Compound, Space group, System, Method, Remark, Formation energy [eV]
Pd4Zr3Sb4, P1, "neutral palladium vacancy (V_Pd) (site 3 of 4), 33-atom simulation cell, with respect to the elemental phases", LDA, doubtful: it includes the strain energy of another functional's geometry, 1.52
Pt2SSe3, P3m1, "neutral interstitial hydrogen (H_i), 24-atom simulation cell, with respect to the elemental phases", MS2, doubtful: it includes the strain energy of another functional's geometry, 0.84
Al6Ni3Co2Rh, Amm2, "neutral antisite rhodium on the cobalt sublattice (Rh_Co) (site 1 of 2), 24-atom simulation cell, with respect to the elemental phases", r²SCAN, -, -1.15
ZnCa3O4, Pmn21, "neutral antisite zinc on the calcium sublattice (Zn_Ca) (site 1 of 2), 32-atom simulation cell, with respect to the elemental phases", AM05, doubtful: it includes the strain energy of another functional's geometry, 3.35
Ga2ScYN4, P2/m, "neutral nitrogen vacancy (V_N) (next to 3 Ga, 1 Sc and 2 Y), 32-atom simulation cell, with respect to the elemental phases", r²SCAN, doubtful, 2.97
Sr3FeN3, P63/m, "neutral Fe vacancy, 28-atom cell, from the pure elements", SevenNet-0 (machine-learned potential), -, 3.63
Hf4IrZn3, Pmmm, "neutral Zn-on-Hf antisite (next to 8 Zn), 32-atom cell, from the pure elements", PET-MAD-S 1.6 (machine-learned potential), -, 0.48
HfZnN2, I-42d, "neutral antisite hafnium on the zinc sublattice (Hf_Zn), 32-atom simulation cell, with respect to the elemental phases", r2SCAN+rVV10, doubtful: it includes the strain energy of another functional's geometry, -0.80
AlW4Nb5, P4/mmm, "neutral niobium vacancy (V_Nb) (next to 4 Al, 6 Nb and 4 W), 40-atom simulation cell, with respect to the elemental phases", PET-OMAD-S (machine-learned potential), -, 2.62
BiGa5Sr5, P-6m2, "neutral antisite bismuth on the gallium sublattice (Bi_Ga) (12-fold site), 33-atom simulation cell, with respect to the elemental phases", r2SCAN+SOC, doubtful: it includes the strain energy of another functional's geometry, 0.99
Tl2CaO4, Cmcm, "neutral calcium vacancy (V_Ca), 42-atom simulation cell, with respect to the elemental phases", MACE-MPA-0 (machine-learned potential), -, 7.64
Sn2Pb5Se7, P-1, "neutral antisite lead on the selenium sublattice (Pb_Se) (next to 4 Pb and 2 Sn), 28-atom simulation cell, with respect to the elemental phases", PBEsol, -, 2.54
Ti3Si5C8, Pm, "neutral carbon vacancy (V_C) (site 6 of 8), 32-atom simulation cell, with respect to the elemental phases", r2SCAN+D3(BJ)-ATM, -, 2.28
Hf2TaNb3C6, P-3m1, "neutral Nb vacancy (site 1 of 2), 36-atom cell, from the pure elements", r2SCAN+SOC, doubtful: it includes the strain energy of another functional's geometry, 5.90
Al6As5Sb, C222, "neutral antisite arsenic on the aluminum sublattice (As_Al) (next to 3 As and 1 Sb), 24-atom simulation cell, with respect to the elemental phases", GAM, doubtful: it includes the strain energy of another functional's geometry, 0.93
Ba2ZnSi3, Fmmm, "neutral Ba vacancy (next to 8 Si and 4 Zn), 24-atom cell, from the pure elements", MACE-MPA-0 (machine-learned potential), -, 2.30